When Hf2WTiO8 in Pm (-1.6% biaxial strain in the (001) plane) is calculated with DFT (PBEsol), the a-axis lattice constant is 4.694 Å, the cell length b is 3.022 Å, the unit-cell edge length c is 9.711 Å, the D_calc is 8.638 g cm⁻³, the mean nearest-neighbour distance is 1.987 Å and the d_min(W–first shell) is 1.907 Å. When NiAl3 in R-3m is calculated with DFT (PBEsol), the electronic density of states near the Fermi level (within about 0.2 eV) is 0.318 states/eV per atom and the average vF is 6.616 10⁵ m/s. When A-type La₂O₃ (+1.5% (0001) biaxial strain) is calculated with PET-OMAD-S (machine-learned potential) (remark: doubtful: it relaxed to a cell whose proportions differ from the given one's by over 8%), the strain energy per atom is 7.078 meV atom⁻¹ and the avg. in-plane stress (+ = tension) is 4.187 GPa. When spinel Y2CdS4 in Fd-3m is calculated with r2SCAN+D3(BJ)-ATM, the lowest zone-centre optic mode frequency (negative when imaginary) is 58.87 1/cm, the mean electronic dielectric constant ε∞ is 5.546, the isotropically averaged refractive index n(λ → ∞) is 2.355 and the double refraction (ne − no) is 0.000.